DFT results

hexagonal ZrCo3Be2 (No. 191) / PBE / E_form: -0.3 eV atom⁻¹